First-principles data

[r²SCAN on HSE06 geometries] Ge, sulfur substitutional paired with a carbon substitutional, at the measured lattice, charge +1, spin 1/2, about C3v symmetry, nucleus: Ge with 4 Ge at 2.44 to 2.50 Å, 3.9 Å from the atom with the most spin, mean of 6 alike (remark: the isotropic part lacks core polarization): isotropic ⁷³Ge hyperfine coupling a = -4.83 MHz, axial ⁷³Ge hyperfine coupling b (A∥ = a + 2b) = -0.49 MHz
[r²SCAN on HSE06 geometries] α-Al2O3 in R-3c, germanium atom occupying an aluminum lattice site paired with a carbon atom occupying an aluminum lattice site, charge +1, spin 1/2, about C3 symmetry, nucleus: Ge with 6 O at 1.85 to 1.93 Å, part of the defect, 3.6 Å from the atom with the most spin (remark: the isotropic part lacks core polarization): isotropic ⁷³Ge hyperfine coupling a = -0.63 MHz, axial ⁷³Ge hyperfine coupling b (A∥ = a + 2b) = -0.05 MHz
[PBEsol on HSE06 geometries] rutile GeO2, tungsten atom occupying a germanium lattice site, charge +1, spin 1/2, about D2h symmetry, nucleus: Ge with 6 O at 1.85 to 1.92 Å, 2.95 Å from the atom with the most spin, mean of 2 alike (remark: the isotropic part lacks core polarization): isotropic ⁷³Ge hyperfine coupling a = -91.8 MHz, axial ⁷³Ge hyperfine coupling b (A∥ = a + 2b) = -0.98 MHz
[PBEsol on HSE06 geometries] zinc-blende SiGe in F-43m, oxygen interstitial defect paired with a fluorine interstitial defect, an ordered alloy, charge 0, spin 1/2, about Cs symmetry, nucleus: Ge with 3 Si at 2.38 to 2.40 Å and 1 O at 2.61 Å, with the most spin (remark: this charge is never the stable one; sensitive to the k-mesh; the isotropic part lacks core polarization): isotropic ⁷³Ge hyperfine coupling a = -38.6 MHz, axial ⁷³Ge hyperfine coupling b (A∥ = a + 2b) = -11.7 MHz
[r²SCAN on HSE06 geometries] monoclinic ZrO2 in P2_1/c, strontium atom occupying a zirconium lattice site paired with a germanium atom occupying a zirconium lattice site, charge -1, spin 1/2, about C1 symmetry, nucleus: Ge with 6 O at 1.85 to 2.05 Å, part of the defect, 2.92 Å from the atom with the most spin (remark: this charge is never the stable one; the isotropic part lacks core polarization): isotropic ⁷³Ge hyperfine coupling a = 7.32 MHz, axial ⁷³Ge hyperfine coupling b (A∥ = a + 2b) = 0.22 MHz
[hybrid DFT (HSE06)] A-La2O3, yttrium atom occupying a lanthanum lattice site paired with a germanium atom occupying a lanthanum lattice site, charge 0, spin 1/2, about Cs symmetry, nucleus: Ge with 4 O at 1.88 to 1.93 Å, part of the defect and with the most spin (remark: this charge is never the stable one; the isotropic part lacks core polarization): isotropic ⁷³Ge hyperfine coupling a = -706 MHz, axial ⁷³Ge hyperfine coupling b (A∥ = a + 2b) = -12.8 MHz
[r²SCAN on HSE06 geometries] wurtzite GaN in P63mc, Ca on Ga's site next to Ge on Ga's site, charge +1, spin 1/2, about C1 symmetry, nucleus: Ge with 4 N at 1.83 to 1.89 Å, part of the defect, 4.92 Å from the atom with the most spin (remark: the isotropic part lacks core polarization): isotropic ⁷³Ge hyperfine coupling a = 0.20 MHz, axial ⁷³Ge hyperfine coupling b (A∥ = a + 2b) = -0.02 MHz
[DD-PBE0 on HSE06 geometries] AlN, oxygen atom occupying a nitrogen lattice site paired with a germanium atom occupying an aluminum lattice site, charge -1, spin 1/2, about C1 symmetry, nucleus: Ge with 2 N at 1.98 to 2.02 Å, part of the defect and with the most spin (remark: this charge is never the stable one; the isotropic part lacks core polarization): isotropic ⁷³Ge hyperfine coupling a = 10.8 MHz, axial ⁷³Ge hyperfine coupling b (A∥ = a + 2b) = -19.6 MHz
[DD-PBE0 on HSE06 geometries] bixbyite In2O3, zinc atom occupying an indium lattice site paired with a germanium atom occupying an indium lattice site, charge +1, spin 1/2, on the In site with 6 O at a mean 2.18 Å and the In site with 6 O at a mean 2.19 Å, about C1 symmetry, nucleus: Ge with 6 O at 1.89 to 1.98 Å, part of the defect, 5.23 Å from the atom with the most spin (remark: a lower, rearranged state exists; the isotropic part lacks core polarization): isotropic ⁷³Ge hyperfine coupling a = 0.22 MHz, axial ⁷³Ge hyperfine coupling b (A∥ = a + 2b) = -0.02 MHz